Formula & System & Theory & Remark & Transition-state energy (relative to the separated reactants) [eV] & Activation barrier (from the adsorbed state) [eV] & Shift of the transition-state energy by the inhibitor (inhibited less uninhibited surface, each at its best site) [eV] \\
\hline
a-SiO$_{2}$ with a surface OH coverage of 4.1 per nm² & reaction O-H* + Ru(tmm)(CO)3 → O-Ru(CO)3(tmm·H)* (Ru(tmm)(CO)3 = tricarbonyl(trimethylenemethane)ruthenium) at a full inhibitor layer of (tert-butyl)(dimethylamino)dimethylsilane (bound by SiMe2(tBu)(NMe2) + H* → SiC6H15* + C2H7N; 2.1 per nm²), in-plane cell area 1.45 nm² & ωB97M-V//r²SCAN+rVV10 & not checked against measurements; from a constrained structure, not a true saddle; one patch of a glass that a learned potential made; the slab has a lower form & 1.12 & 1.86 & 0.99 \\